| Crystal | Space group | System | Method | Remark | Surface energy [J/m²] |
|---|---|---|---|---|---|
| (100) Pd5S2 surface | C2/c, No. 15 | - | r2SCAN | - | 0.70 |
| (11-20) LaNi2Al3 surface | P6/mmm, No. 191 | without spin polarization | r2SCAN | - | 1.51 |
| BaCa3Ti8F40 | Cm | (111) surface | r2SCAN | - | 0.17 |
| WRu3 | P63/mmc | (10-10) surface | r2SCAN | - | 2.73 |
| Nb2C | Pnma | (111) surface | r2SCAN | - | 2.91 |
| (131) ScWB3 surface | Cmcm, No. 63 | - | r2SCAN | - | 2.63 |
| (0001) Mg2In2Te5 surface | P-3m1, No. 164 | - | r2SCAN+rVV10 | - | 0.12 |
| (101) Ag3SnTe3 surface | P21/c, No. 14 | - | r2SCAN | perhaps lowered by a distortion | 0.17 |
| (010) AsS surface | Pbcn, No. 60 | - | r2SCAN+D4 | - | 0.20 |
| 2H-SnS2 | P-3m1 | (0001) surface | r2SCAN+rVV10 | - | 0.14 |
| (001) MgPd5Te surface | P4/mmm, No. 123 | - | r2SCAN | - | 1.04 |
| KInO2 | R-3m | (10-14) surface | r2SCAN | - | 0.59 |
| Ba5Ru2O9(O2) | C2/c, No. 15 | (130)-oriented surface | r2SCAN | - | 0.79 |
| (01-12) BaMgO2 surface | P3121, No. 152 | - | r2SCAN | - | 1.08 |
| In3PS3 | P3m1 | (0001) surface | r2SCAN+rVV10 | - | 0.22 |
| (001) NaBi3O4I2 surface | Amm2, No. 38 | - | r2SCAN | may be polar | 0.34 |
| Ba2Al2I | P63/mmc | (0001) surface | r2SCAN | - | 0.33 |
| (210) half-Heusler ZrRhSb surface | - | - | r2SCAN+rVV10 | may be polar | 2.11 |
| (103) Sc5Co2Ir surface | I4/mcm, No. 140 | - | r2SCAN | - | 1.58 |
| (010) Pb8Sn7RuTe16 surface | Cm, No. 8 | - | r2SCAN+rVV10 | perhaps lowered by a distortion | 0.41 |
| PdTe2 | P-3m1 | (0001) surface | rev-vdW-DF2 | - | 0.38 |
| (40-1) ZrNbO4 surface | C2/m, No. 12 | - | r2SCAN | - | 1.04 |
| ThCo2Al5 | Immm | (121) surface, no spin | r2SCAN | - | 1.70 |
| (102) Sc5TlGa2 surface | I4/mcm, No. 140 | - | r2SCAN | - | 1.32 |
| (10-11) Ag4Sn3Se8 surface | R-3m, No. 166 | - | r2SCAN+rVV10 | - | 0.44 |
| (113) Pt5ZnP surface | P4/mmm, No. 123 | - | r2SCAN | - | 1.60 |
| (112) BeSnP2 surface | I-42d, No. 122 | - | r2SCAN | may be polar | 1.01 |
| (11-1) Sr2TmBiO6 surface | P21/c, No. 14 | - | r2SCAN | - | 1.19 |
| Ti3MoAl2 | P-3m1 | (02-21) surface | r2SCAN | - | 2.55 |
| LaSeF | P63/mmc | (11-24) surface | r2SCAN | - | 0.74 |
| (110) Ti3GaC surface | Pm-3m, No. 221 | - | PBEsol | - | 2.54 |
| Zr4TaAl3 | I4/mcm | (110) surface | r2SCAN | - | 1.93 |